Simulation summary

amorphous InGaZnO4 quenched at 270 K/ps, O atom (neighbours Ga at 1.84 Å (which has 2 O), Ga at 1.94 Å (5 O), In at 2.18 Å (6 O); 2.68 Å from the defect) at an O vacancy holding one H (charge 0; as H on metal; the missing O was bonded to 1 In, 1 Ga and 1 Zn; nearest metals Ga at 1.3 Å, Zn at 2.2 Å, In at 2.3 Å, In at 3.1 Å and Ga at 3.5 Å) by HSE06 on r²SCAN geometries (remark: not checked against measurements; a learned potential made the glass; it may ionize in a larger cell; this form is never the stable one in HSE06) → oxygen-17 isotropic hyperfine coupling (HFC) -45.7 MHz, principal value of A(¹⁷O) with the smallest magnitude -32.5 MHz, ¹⁷O hyperfine tensor eigenvalue of second-largest magnitude -33.1 MHz, ¹⁷O hyperfine principal value (largest in magnitude) -71.3 MHz
a-In–Ga–Zn–O with cation ratio In:Ga:Zn = 2:3:1, O atom (neighbours Zn at 1.87 Å (which has 3 O), In at 2.15 Å (5 O), In at 2.20 Å (6 O); 2.97 Å from the defect) at an O vacancy with one H 3.0 Å away (charge 0; as H on metal; the missing O was bonded to 2 Ga and 1 Zn; the metals nearest to the vacant site are Zn at 2.1 Å, In at 2.1 Å, In at 2.5 Å, Ga at 3.2 Å and Ga at 3.6 Å) by DFT (r2SCAN) (remark: not checked against measurements; a learned potential made the glass; this form is never the stable one in HSE06) → oxygen-17 isotropic hyperfine coupling (HFC) -88.0 MHz, principal value of A(¹⁷O) with the smallest magnitude -70.0 MHz, ¹⁷O hyperfine tensor eigenvalue of second-largest magnitude -71.0 MHz, ¹⁷O hyperfine principal value (largest in magnitude) -124 MHz